Calculated properties

Within AM05, CrMoO₆ [P2₁/m, #11] ((001) in-plane biaxial strain of -2.25%, no out-of-plane cell relaxation) is found to have a calculated smallest direct gap of 1.661 eV. NbSbO₅ [Cc, #9] ((001) plane strained biaxially by -1.6%) was studied in HSE06@PBE, where its calculated smallest direct gap equals 3.909 eV. Ge₂Si [P3m1, #156] was studied in DFT-HSE06, where its calculated smallest direct gap equals 1.095 eV. Within DFT-r2SCAN, a sheet of Sn2SbPCl2 (on the lattice of Sn2AsPCl2) is found to have a calculated smallest direct gap of 1.151 eV.